Cd7P10 (space group Fdd2) by r2SCAN+rVV10 → formation energy from the elements -0.15 eV/atom
Hf$_3$SnC(011) (space group Cmcm, no. 63) by DFT-PBEsol → E$_{surf}$ 1.92 J m-2
Na$_2$CuSb (space group Cmcm, no. 63) by r2SCAN+rVV10 → bulk elastic modulus 29 GPa
MgHg$_2$Se$_2$S (space group Cmc2$_1$, no. 36) by DFT-HSE06 → formation energy from the elements -0.69 eV/atom
Gd$_2$AlGe$_6$ (space group C2/m, no. 12) by DFT-r2SCAN → maximum atomic magnetic moment μ$_{max}$ 7.10 μB, μ$_{0M}$ 0.00 T, absolute value of the spin polarization at E$_F$ 0.00 %, FM stabilisation energy against the most favourable competing order -18 meV per magnetic atom
InSb$_2$Te$_4$ (space group R$\bar{3}$m, no. 166) by r2SCAN+rVV10 → bulk elastic modulus 35 GPa
Sc$_2$NiAl$_8$ (space group P4/mmm, no. 123), F interstitial ($\mathrm{F_{i}}$) by DFT-r2SCAN → E$_{bind}$ (single F interstitial) 2.41 eV, relaxation volume of one F interstitial 6.8 Å3, change in total magnetization of the cell upon insertion of one F atom 0.00 μB
IrAl2 (space group Pnma), (102) surface by DFT-r2SCAN → E$_{surf}$ 1.73 J m-2
InBF$_4$ (space group Pnma, no. 62) by r2SCAN+rVV10 → calculated density 3.78 g cm⁻³, decomposition energy ΔE$_d$ (compound minus competing phases) -97 meV per atom, cohesive energy E$_c$ 4.82 eV/atom
Lu$_8$Y$_7$MoO$_{24}$ (space group P$\bar{3}$m1, no. 164) by r2SCAN0 → net magnetization 0.00 μB per atom
KZrS$_2$ (space group R$\bar{3}$m, no. 166) by r2SCAN+rVV10 → calculated band gap 0.00 eV
NaInSe$_2$ (space group R$\bar{3}$m, no. 166), non-spin-polarized by r2SCAN+rVV10 → calculated density 5.19 g cm⁻³, cohesive energy E$_c$ 3.31 eV/atom
Bi$_7$InV$_{24}$O$_{72}$ (space group C2, no. 5) by DFT-r2SCAN → calculated band gap 2.82 eV
Cu$_{19}$Sn$_{16}$ (space group P1, no. 1) by DFT-r2SCAN → elastic shear modulus 43 GPa, Young's modulus of elasticity 111 GPa
Mo$_5$C$_2$(100) (space group C2/c, no. 15) by DFT-PBEsol → work function 4.10 eV
Zr$_2$Rh$_5$Ga (space group Pbam, no. 55) by DFT-r2SCAN → calculated density 10.43 g cm⁻³, decomposition energy ΔE$_d$ (compound minus competing phases) -61 meV per atom, cohesive energy E$_c$ 6.08 eV/atom, N(E$_F$) 0.55 per eV per atom
CaS$_3$(221) (space group P$\bar{4}$2$_1$m, no. 113) by DFT-r2SCAN (remark: may be polar) → E$_{surf}$ 0.33 J m-2
Y$_2$ZnS$_4$(121) (space group Pnma, no. 62) by DFT-r2SCAN → E$_{surf}$ 0.70 J m-2
Cd5OS4 (space group I-4m2) by DFT-r2SCAN → electronic contribution to the dielectric constant from r2SCAN 5.72
Rb$_3$MnBr$_5$ (space group I4/mcm, no. 140) by DFT-r2SCAN → formation energy from the elements -1.76 eV/atom
Zr54Cu (space group C2/m), no spin by DFT-r2SCAN → V/N 23.3 A^3/atom
Ag2CdSiTe4 (space group I-42m), (103) surface by DFT-r2SCAN → E$_{surf}$ 0.32 J m-2
Zr$_6$NiGa$_2$ (space group P$\bar{6}$2m, no. 189) by DFT-r2SCAN → formation energy from the elements -0.44 eV/atom
post-spinel NaV$_2$O$_4$ by DFT-r2SCAN → net magnetization 0.43 μB per atom
Li$_3$Ba$_2$NbN$_4$ (space group C2/c, no. 15) by r2SCAN+rVV10 → V/N 15.2 A^3/atom
Mn2SiO4 (space group Pnma) by r2SCANh → calculated band gap 3.41 eV
MgNi$_{15}$Si$_8$O$_{32}$ (space group C2/m, no. 12) by r2SCAN+U (remark: the magnetic order is undecided) → net magnetization 0.04 μB per atom
La$_2$Pd$_5$Cu$_5$(111) (space group Cmmm, no. 65) by DFT-r2SCAN → E$_{surf}$ 1.44 J m-2
Ag$_5$In$_2$(120) (space group Cccm, no. 66) by DFT-r2SCAN → work function 4.38 eV
Zr$_8$ON$_2$(001) (space group C2/m, no. 12) by RPBE → E$_{ad}$ of H using RPBE -1.32 eV
AsS$_2$ (space group C2/m, no. 12) by optB86b-vdW → V/N 21.3 A^3/atom
beta-Nb$_2$C(10$\bar{1}$1) by the study of adsorption in HSE06 (starting from r2SCAN's structures) → HSE06 ΔE$_{ads}$(H) -0.959 eV